Sr3Ir2Ga4 intermetallic (C2/m, no. 12), (010) slab, 8.9 Å thick layer
functional: HSE
calculated VBM–CBM gap: 0.00 eV